Simulation summary

BiIn2LaO6 (Pmn21, orthorhombic)
functional: PBEsol
ΔE_mix vs. Pnma LaInO3 and Pnma BiInO3: 3.387 meV/atom